Simulation summary

crystal; symmetry; method; result
Pt₃H₂; R3̄c; DFT (r2SCAN); enthalpy of formation 0.14 eV per atom
CaCdSi₂As₄; I4̄; TASK; calculated difference between the minimum direct gap and the fundamental gap with the TASK functional 0.00 eV
LuY(BO₃)₂; R3̄; r²SCAN0; enthalpy of formation -3.40 eV per atom
Si₃Se; Cmcm; r²SCANh; calculated band gap 0.58 eV